Simulation summary

An As dangling bond (backed by one Al, one Ga and one In) (charge -1; 0.8 Å into the In0.5Ga0.5As from the interface; nearest its centre are As at 0.0 Å, Ga at 2.5 Å and Al at 2.5 Å) in a stack of Al$_2$O$_3$ on In$_{0.5}$Ga$_{0.5}$As(001) with As termination was studied in PBEsol on HSE06 geometries (remark: atoms' shifts narrowly missed their lab check; one small model of the interface; the alloy is an ordered stand-in), where its defect-induced As 3d BE shift in the initial-state approximation (one atom, 0.0 Å from the defect center) equals -0.87 eV, its defect-induced Ga 2p BE shift in the initial-state approximation (one atom, 2.5 Å from the defect center) equals -0.30 eV, its defect-induced Al 2p BE shift in the initial-state approximation (one atom, 2.5 Å from the defect center) equals -0.44 eV, its defect-induced In 3d BE shift in the initial-state approximation (one atom, 2.7 Å from the defect center) equals -0.35 eV, its defect-induced O 1s BE shift in the initial-state approximation (one atom, 3.1 Å from the defect center) equals -0.28 eV and its defect-induced Al 2p BE shift in the initial-state approximation (one atom, 3.2 Å from the defect center) equals -0.14 eV.